Calculated properties

## KScSe2 (space group R-3m)
r²SCAN+rVV10 results
ΔE<sub>f</sub>: -1.90 eV/atom

## LiAg3Cl4 (space group I-42m)
r²SCAN results
ΔE<sub>f</sub>: -0.95 eV/atom

## MnFe2Ni2 (space group P4/mmm)
r²SCAN results
ΔE<sub>f</sub>: -0.07 eV/atom

## monoclinic NbW<sub>2</sub>S<sub>5</sub>Te (space group Cm)
r²SCAN results
remark: doubtful: it includes the strain energy of another functional's geometry
ΔE<sub>f</sub>: -0.87 eV/atom

## orthorhombic CaLa<sub>2</sub>Ag<sub>5</sub>Au (space group Amm2)
vdW-DF2 results
remark: doubtful: it includes the strain energy of another functional's geometry
ΔE<sub>f</sub>: -0.41 eV/atom

## Fe3Ni7 (space group C2/m)
DFT-LDA results
remark: doubtful: it includes the strain energy of another functional's geometry
ΔE<sub>f</sub>: -0.02 eV/atom

## monoclinic Cs<sub>2</sub>CaZn<sub>2</sub>Se<sub>2</sub>S<sub>2</sub> (space group C2/m)
PET-OMAD-S+D3(BJ) (machine-learned potential) results
ΔE<sub>f</sub>: -1.31 eV/atom

## MgHgZn6SeSTe6 (space group No. 8)
r²SCAN results
ΔE<sub>f</sub>: -0.65 eV/atom

## A15 W<sub>3</sub>Si (space group Pm-3n)
MS2 results
ΔE<sub>f</sub>: -0.03 eV/atom

## palmierite-type Sr<sub>3</sub>V<sub>2</sub>O<sub>8</sub>
GGA-PBEsol results
ΔE<sub>f</sub>: -2.89 eV/atom

## orthorhombic Ba<sub>5</sub>SrTi<sub>4</sub>O<sub>14</sub> (space group Amm2)
r²SCAN results
ΔE<sub>f</sub>: -3.38 eV/atom

## tetragonal Mn<sub>3</sub>Ni (space group I4/mmm)
OFR2 results
remark: doubtful: it includes the strain energy of another functional's geometry
ΔE<sub>f</sub>: -0.02 eV/atom